DFT results

crystal & space group & case & measured & method & remark & result \\
\hline
Mg4SnSiO8 & F-43m & neutral Sn-on-Mg antisite, 28-atom cell, from the pure elements & - & DFT (r2SCAN) & doubtful: it includes the strain energy of another functional's geometry & formation enthalpy 5.3 eV \\
orthorhombic ordered W$_{0.5}$Mo$_{0.5}$Se$_2$ & Pmma & free-standing 2D crystal, 3 monolayers & - & DFT-LDA & - & ionization energy 5.2 eV \\
trigonal AlAsB$_2$P$_2$(11$\bar{2}$0) surface & P3m1 & 7.0 Å thick layer & - & DFT (PBE) & - & electron affinity (EA) 4.6 eV \\
Pt4AlGa7 & P-43m & - & - & DFT (r2SCAN) & doubtful & average DOS within approximately ±0.4 eV of the Fermi level 0.312 states/eV per atom \\
orthorhombic ordered Ga$_{0.5}$Al$_{0.5}$Sb$_{0.5}$As$_{0.5}$ & I2$_1$2$_1$2$_1$ & - & - & DFT (PBE) & - & formation energy from the elements -0.3 eV/atom \\
rhombohedral GeSb$_2$Te$_4$ & R3m & - & - & DFT-LDA & - & calculated energy gap 0.2 eV \\
tetragonal ordered AlAs$_{0.5}$Sb$_{0.5}$ & P$\bar{4}$m2 & tellurium substitutional on arsenic, 1-in-8 replacement & - & PBEsol+D3(BJ) & doubtful: it includes the strain energy of another functional's geometry & substitution energy E$_{sub}$ 0.9 eV \\
zinc-blende GaP & F$\bar{4}$3m & - & smallest direct gap 2.77 eV (E0 transition) & HSE06@PBE & - & calculated min. direct gap 2.734 eV \\
CuSe & P4/nmm & neutral Se vacancy, 32-atom cell, Se-rich & - & optB88-vdW & doubtful: it includes the strain energy of another functional's geometry & formation enthalpy 1.5 eV \\
orthorhombic Ag$_2$GeS$_3$(100) surface & Cmc2$_1$ & 11.7 Å thick layer & - & DFT (PBEsol) & - & electron affinity (EA) 4.5 eV \\
rhombohedral ordered In$_{0.5}$Ga$_{0.5}$S$_{0.5}$Se$_{0.5}$ & R3m & - & - & PBE0@PBE & - & calculated energy gap 1.9 eV \\
rhombohedral ordered Sn$_{0.5}$Ge$_{0.5}$S$_{0.5}$Te$_{0.5}$(11$\bar{2}$0) surface & R3m & 6.2 Å thick layer & - & hybrid DFT (HSE06) & - & ionization energy 4.7 eV \\
hexagonal Pt$_2$Si(10$\bar{1}$0) surface & P$\bar{6}$2m & 22.5 Å thick layer & - & vdW-DF2 & doubtful: it includes the strain energy of another functional's geometry & surface energy σ 0.8 J m⁻² \\
orthorhombic ordered Ta$_{0.5}$Nb$_{0.5}$P & Imm2 & arsenic substitutional on phosphorus, 25% As substitution & - & DFT (PBE) & - & lattice constant a 3.349 Å; b-axis lattice constant 6.753 Å; lattice parameter c 5.799 Å; avg. dopant–NN distance (6 neighbors) 2.590 Å; relative change in volume per atom 2.574 % \\
Mo$_3$S$_4$Se$_2$ & - & free-standing 2D crystal & - & AM05 & - & ionization energy 5.6 eV \\
tetragonal Ag$_3$Ga$_3$Ta$_2$ & P$\bar{4}$m2 & - & - & DFT (PBE) & - & atomic volume 17 Å3/atom \\
tetragonal Al$_5$IrRh$_4$ & P4/m & tin substitutional on aluminum (next to 8 Rh), 1-in-15 replacement & - & PET-MAD-S 1.6 (machine-learned potential) & - & substitution energy E$_{sub}$ 2.1 eV \\
diamond cubic Si & - & neutral lattice vacancy, supercell size: 54 atoms & - & DFT (PBE) & doubtful & total spin magnetic moment of the cell 0.248 μ_B; maximum local spin moment 0.016 μ_B \\
TiSi2-type Ge$_2$Ti(001) surface & - & 8.8 Å thick layer & - & DFT (PBE) & - & electron work function 4.1 eV \\
InAl2N3 & P3m1 & neutral N vacancy (site 3 of 6), 48-atom cell, from the pure elements & - & WC & doubtful: it includes the strain energy of another functional's geometry & formation enthalpy 1.4 eV \\
trigonal C$_2$Hf$_2$NZr & P3m1 & tin substitutional on hafnium (next to 6 C), 25% Sn-doped, under +2.4% (0001) epitaxial strain & - & DFT (PBE) & - & lattice constant a 3.356 Å; lattice parameter c 7.982 Å; avg. dopant–NN distance (6 neighbors) 2.404 Å; relative change in volume per atom 0.663 % \\
monoclinic Al$_2$Cl$_3$Ga$_2$P$_3$(100) surface & C2 & 5.1 Å thick layer & - & DFT (PBEsol) & - & mean nearest-neighbour distance 2.351 Å; film thickness measured between the outermost atomic centers 3.343 Å; closest atom–atom distance 2.293 Å \\
orthorhombic ordered In$_{0.6}$Al$_{0.4}$As & Imm2 & - & - & r2SCAN+rVV10 & doubtful: it includes the strain energy of another functional's geometry & formation energy from the elements -0.4 eV/atom \\
tetragonal NaS$_2$ & I$\bar{4}$2d & - & formation enthalpy -49.2 kcal/mol (298 K) & DFT (PBE) & - & formation energy from the elements -0.6 eV/atom \\
ClI$_5$Y$_6$ & - & free-standing 2D crystal & - & hybrid DFT (HSE06) & doubtful: this k-mesh is coarse for a metal & electron work function 4.4 eV \\
Mg2SnSiN4 & I-4 & neutral Si-on-Mg antisite (site 1 of 2), 32-atom cell & - & DFT (PBEsol) & - & mean radial displacement of the defect's first coordination shell (positive outward) -0.196 Å; largest atomic shift in the host crystal 0.198 Å \\
trigonal AgAuPd$_2$Sn$_2$(10$\bar{1}$0) surface & P$\bar{3}$m1 & 4.0 Å thick layer & - & DFT (r2SCAN) & - & average DOS within approximately ±0.2 eV of the Fermi level 0.442 states/eV per atom \\
rhombohedral ordered LiTa$_{0.5}$Nb$_{0.5}$O$_3$ & R3 & neutral tantalum vacancy defect, supercell size: 40 atoms & - & DFT (PBE) & - & total spin magnetic moment of the cell 5 μ_B; maximum local spin moment 0.796 μ_B \\
fergusonite NbO$_4$Y & - & - & optical gap 4.4 eV (luminescence excitation spectrum) & HSE06+D3(BJ)-ATM & - & calculated maximum bandgap in the neighbourhood of the Fermi energy 5.241 eV; calculated energy gap between occupied and unoccupied states 5.241 eV \\
roquesite (CuInS$_2$) & - & (110)-oriented surface, 3.9 Å thick layer & bulk CuInS2 (tetragonal, I-42d): band gap 1.5 eV (direct) & DFT-LDA & - & calculated min. direct gap 1.417 eV \\
otavite (CCdO$_3$) & R$\bar{3}$c & boron substitutional on carbon, 25% B substitution & - & DFT (r2SCAN) & - & lattice constant a 4.962 Å; lattice parameter c 16.34 Å; avg. dopant–NN distance (3 neighbors) 1.363 Å; relative change in volume per atom 0.284 % \\
tetragonal PTa & I4$_1$md & - & - & PET-OMAD-S (machine-learned potential) & - & atomic volume 15 Å3/atom \\